* elementary step cyclo[C(CC)CCC(CH)CHCH]* + O* -> cyclo[C(C)CCC(CC)CHCH]* + OH* on the Ru(10-15) surface: harmonic transition-state theory on optB88-vdW//rev-vdW-DF2 (remark: the same calculation in rev-vdW-DF2 missed its lab check on barriers) log10(kf/s⁻¹) at 200 °C, per site at unit coverages -4.5, log10(kf/s⁻¹) at 300 °C, per site at unit coverages -1.4, log10(kf/s⁻¹) at 400 °C, per site at unit coverages 0.8, base-10 logarithm of the per-site reverse rate constant in s⁻¹ at 300 °C and unit coverages 3.2
* the reaction Mo(OH)* → Mo* + OH* on Mo(111): harmonic transition-state theory on RPBE//rev-vdW-DF2 base-10 logarithm of the forward reaction rate constant in s⁻¹ at 200 °C 6.9, base-10 logarithm of the forward reaction rate constant in s⁻¹ at 300 °C 8.1, base-10 logarithm of the forward reaction rate constant in s⁻¹ at 400 °C 8.9, base-10 logarithm of the per-site reverse rate constant in s⁻¹ at 300 °C and unit coverages 11.2